PBEsol predicts that Si: silicon with 1 N and 1 H added, and 3 Si removed, in charge state −2, structure 178d6b has a ΔE vs. initial structure of -0.05 eV.
PBEsol gives HfO2: polar orthorhombic HfO2 with 3 O removed, in charge state +2, structure 8650d8 a ΔE vs. initial structure of -0.05 eV.
PBEsol predicts that SiC: 4H-SiC with 1 O added, and 2 C and 1 Si removed, in charge state +2, structure 09187d has a ΔE vs. initial structure of -2.43 eV.